Within r2SCAN, CaPt2Zn4 (space group I4/mmm, tetragonal) is found to have a net magnetic moment of 0.00 μB per atom.
Ba2S3 (space group I4_1md, tetragonal) was studied in vdW-DF-cx, where its net magnetic moment equals 0.00 μB per atom.
Within r2SCAN, Ag2InGaSeS3 (space group P1, triclinic) is found to have a net magnetic moment of 0.00 μB per atom.
Ag3NSeO3 (space group R3c, rhombohedral) was studied in HSE06, where its net magnetic moment equals 0.00 μB per atom.